Computed values

r2SCAN+rVV10 gives La4C9 in I-43d a mass density of 5.42 g/cm^3, an energy relative to the most stable decomposition products of 45 meV per atom and a cohesive energy (E<sub>coh</sub>) of 6.91 eV per atom.
r2SCAN predicts that the (001) face of Ti<sub>4</sub>N<sub>5</sub> (titanium nitride) in P-1, #2 has a surface energy γ of 1.28 J/m².
r2SCAN gives NiCo<sub>2</sub>Mn<sub>2</sub>GeSb in Pmn2<sub>1</sub>, #31 a volume per atom of 13.8 Å^3/atom.
r2SCAN gives Ba<sub>5</sub>Hf<sub>2</sub>S<sub>11</sub> (barium hafnium sulfide) in P-1, #2 a formation energy from the elements of -1.98 eV per atom.
r2SCAN gives YSiTe<sub>3</sub> in P2<sub>1</sub>/c, #14 an optical dielectric constant calculated with r2SCAN of 9.92.
r2SCAN predicts that Y3Tl2C2 in R-3m has a mass density of 7.51 g/cm^3, an energy relative to the most stable decomposition products of 86 meV per atom, a cohesive energy (E<sub>coh</sub>) of 4.94 eV per atom and an electronic density of states at the Fermi level N(E<sub>F</sub>) of 0.46 per eV per atom.
r2SCAN+rVV10 predicts that Sr<sub>4</sub>Sb<sub>2</sub>Te(001) in I-42d, #122 has a surface energy γ of 0.75 J/m².
learned potential, on a structure that it relaxed and DFT didn't gives Rh<sub>3</sub>Mo<sub>2</sub>VTi<sub>2</sub>C<sub>4</sub>(0001) in P6<sub>3</sub>/mmc, #194 (slab: large) a H<sub>2</sub>O adsorption energy from a machine learning potential (structure relaxed with that potential, not DFT) of -0.47 eV, a NH<sub>3</sub> adsorption energy from a machine learning potential (structure relaxed with that potential, not DFT) of -0.99 eV and a MLIP adsorption energy difference (H<sub>2</sub>O minus NH<sub>3</sub>) on an MLIP-relaxed structure without DFT relaxation of 0.51 eV.
r2SCAN gives intermetallic Co<sub>2</sub>Ni<sub>2</sub>Cu in I4/mmm, #139 a shear elastic modulus of 94 GPa and an E-modulus of 244 GPa.
r2SCAN predicts that Ca<sub>2</sub>Ni<sub>9</sub>B (calcium nickel boride) in P6/mmm, #191 has a volume per atom of 12.8 Å^3/atom.
r2SCAN+rVV10 predicts that Pd5InAl2 in Pbam has a computed bandgap energy of 0.00 eV.
r2SCAN predicts that Ta<sub>3</sub>Sc<sub>6</sub>C<sub>6</sub>S<sub>2</sub>Br(0001) in P6<sub>3</sub>/mmc, #194 has a work function φ of 3.75 eV.
r2SCAN+rVV10 gives K<sub>3</sub>SbSe<sub>3</sub>S in R3c, #161 a compression modulus of 17 GPa.
HSE06 predicts that Bi<sub>2</sub>O<sub>3</sub> (bismuth oxide) in I-43d, #220 has a computed bandgap energy of 3.93 eV. In experiments on Bi2O3 (α, monoclinic, P21/c), the band gap is 2.8 eV.
r2SCAN predicts that Sc<sub>2</sub>GeO<sub>5</sub> in Cmcm, #63 has a formation energy from the elements of -3.04 eV per atom.
r2SCAN gives Mn<sub>3</sub>Ge (manganese germanide) in I4mm, #107 a volume per atom of 13.8 Å^3/atom.
PBEsol gives a neutral N vacancy in BaHfN2 in P4/nmm a total magnetic moment difference (cell with one vacancy minus perfect cell) of 0.00 μ_B.
r2SCAN predicts that interstitial H in Sc3Zr3Ni2 in Cm has an E<sub>bind</sub> (single H interstitial) of 0.99 eV, a V(host + one H atom) − V(host) of 1.5 Å3 and a M<sub>tot</sub>(host cell + one H atom) − M<sub>tot</sub>(host cell) of -0.63 μ_B.
r2SCAN+U predicts that GaCu<sub>5</sub>Ge<sub>5</sub>BO<sub>18</sub> in P1, #1 has a volume per atom of 16.2 Å^3/atom.
HSE06 predicts that AuAlF8 in P21 has a computed bandgap energy of 3.60 eV.
r2SCAN gives Mg<sub>4</sub>CoIr<sub>6</sub>P<sub>6</sub> (magnesium cobalt iridium phosphide) in Im-3m, #229 a compression modulus of 147 GPa.
r2SCAN gives ordered Hf<sub>0.5</sub>Zr<sub>0.5</sub>O<sub>2</sub> in P2<sub>1</sub>, #4 a compression modulus of 214 GPa.
r2SCAN predicts that Li<sub>4</sub>CuGaSe<sub>4</sub> (lithium copper gallium selenide) in P2<sub>1</sub>/m, #11 has a net magnetization of 0.00 μ_B/atom.
r2SCAN predicts that Th<sub>3</sub>CO<sub>4</sub>(10-14) in R-3m, #166 has a surface energy γ of 0.96 J/m².
r2SCAN predicts that intermetallic Pd<sub>2</sub>AuAl in P4/mbm, #127 has a volume per atom of 15.2 Å^3/atom.
r2SCAN gives Heusler Pd2HfAl in Fm-3m a net magnetization of 0.00 μ_B/atom.
PBEsol gives Ga<sub>3</sub>CuNi<sub>2</sub>Y<sub>6</sub>Lu<sub>6</sub>Ge<sub>6</sub> in P2<sub>1</sub>/m, #11 a net magnetization of 0.00 μ_B/atom.
r2SCAN gives Nb<sub>4</sub>Ni<sub>14</sub>TlTe<sub>2</sub> (niobium nickel thallium telluride) in I4/mmm, #139 a volume per atom of 14.6 Å^3/atom.
r2SCAN+rVV10 predicts that AuP<sub>5</sub>O<sub>13</sub> in Cc, #9 has a net magnetization of 0.00 μ_B/atom.
HSE06 predicts that Re<sub>2</sub>Mo<sub>3</sub>Ba<sub>3</sub>Cs<sub>2</sub>O<sub>20</sub> in I-42d, #122 has a computed bandgap energy of 4.71 eV.
r2SCAN+U predicts that Sr<sub>4</sub>MnTiO<sub>8</sub> (strontium manganese titanium oxide) in Cmmm, #65 has a net magnetization of 0.00 μ_B/atom.
r2SCAN+rVV10 predicts that Tl<sub>2</sub>WO<sub>4</sub> (thallium tungsten oxide) in P2<sub>1</sub>2<sub>1</sub>2<sub>1</sub>, #19 has a formation energy from the elements of -1.75 eV per atom. In the lab, Tl2WO4 (phase not stated) shows a formation enthalpy of -1159 kJ/mol (298 K).